First-principles data

We ran r²SCAN+rVV10 on hole self-trapping in rhombohedral Cd4SeS3 in R3m (remark: no self-trapped carrier was found) and found that its EST is 0.00 eV.